Computed values

Compound & Case & Theory & Remark & Energy barrier relative to the adsorbed reactants [eV] & E$_{TS}$ relative to the separated reactants [eV] & Reverse barrier from the adsorbed products [eV] \\
\hline
(101) surface of α-cristobalite SiO$_{2}$ with 4.9 Q³ silanols per nm² & reaction O-As(NMe2)2* + H2O → O-As(NMe2)(OH)* + HNMe2 (co-reactant's ligand exchange; following O-H* + As(NMe2)3 → O-As(NMe2)2* + HNMe2; the grafted As is bonded to one O of the surface), calculated in a cell of 1.63 square nanometers & HSE06-D3(BJ)//r2SCAN+rVV10 & r2SCAN+rVV10 missed its lab check on barriers & 1.20 & 0.44 & 0.03 \\